Al₂Cu₃Ag₂ in R3m, #160, neutral antisite silver on the aluminum sublattice (next to 6 Al and 6 Cu), 28-atom supercell, elemental reference states by PET-OMAD-S (machine-learned potential) -> formation enthalpy 0.30 eV
Cr₃W₂V(110) surface in P4/mmm, #123, 8.4 Å slab by DFT-PBEsol -> electronic density of states near the Fermi level (within about 0.2 eV) 0.906 states/eV per atom
SnAg₇ in Fm-3m, #225, neutral antisite tin on the silver sublattice (next to 10 Ag and 2 Sn), supercell of 32 atoms by DFT-PBEsol -> electronic density of states near the Fermi level (within about 0.4 eV) 0.294 states/eV per atom
ZrSc₂S₃ in P6₃/mmc, #194, neutral sulfur vacancy (next to 3 Sc and 3 Zr), supercell of 36 atoms by DFT-r2SCAN -> electronic density of states near the Fermi level (within about 0.4 eV) 0.485 states/eV per atom
AlMnSi(110) surface in I4mm, #107, 10.6 Å slab by optPBE-vdW -> WF 4.52 eV
ZnIr₅Mg₂B₂ in P4/mbm, #127, palladium-for-iridium substitution (14-fold site), 1 of 20 replaced by DFT-HSE06 -> electronic density of states near the Fermi level (within about 0.4 eV) 0.229 states/eV per atom
AgSbSe(010) surface in Pnma, #62, 4.3 Å slab by HISS+SOC (remark: doubtful: it includes the strain energy of another functional's geometry) -> surface energy per unit area 0.33 J m-2
Ga₃CuTi₃ in C2/m, #12 by DFT (LDA) -> theoretical electronic band gap 0.00 eV
NbV2S6 in Cm by rVV10 -> electronic density of states near the Fermi level (within about 0.4 eV) 0.452 states/eV per atom, spin polarization around the Fermi energy -36.31 %, Voigt–Reuss–Hill shear modulus 26.12 GPa, VRH-averaged elastic modulus E 66.69 GPa, maximum zone-centre phonon frequency ω_max of the modelled cell 378.8 cm^-1, maximum site-projected spin moment 0.922 Bohr magnetons
TiVCrMn in P4mm, (110) surface, 8.2 Å film by DFT-r2SCAN (remark: doubtful: the cells may be in different spin or electronic states, so their differences needn't come from the stated change) -> electronic density of states near the Fermi level (within about 0.2 eV) 1.314 states/eV per atom
ScY₄Se₇ in Cm, #8, neutral antisite scandium on the yttrium sublattice (site 2 of 4), 36-atom supercell, elemental reference states by DFT (LDA) (remark: doubtful: it includes the strain energy of another functional's geometry) -> formation enthalpy 0.66 eV
ZnMg₃Ca(010) surface in P2₁/m, #11, 8.5 Å slab by DFT (LDA) (remark: doubtful) -> electronic density of states near the Fermi level (within about 0.2 eV) 0.507 states/eV per atom
Al₆Ga₂B₈CN₁₅ in P1, #1 by DFT-HSE06 -> theoretical maximum gap around the Fermi energy 2.536 eV, maximum site-projected spin moment 0.366 Bohr magnetons
W₃Zr₃N₄(100) surface in C2, #5, 3.9 Å slab by HSE12s -> theoretical electronic band gap 0.00 eV
Zn₃NiFeV in I4/mmm, #139 by PBEsol+SOC (remark: doubtful) -> magnetization M 0.44 μB/atom
Ga₆Ni₄Ba in P-6m2, #187, neutral antisite barium on the gallium sublattice (11-fold site), supercell of 33 atoms by HISS -> electronic density of states near the Fermi level (within about 0.4 eV) 0.291 states/eV per atom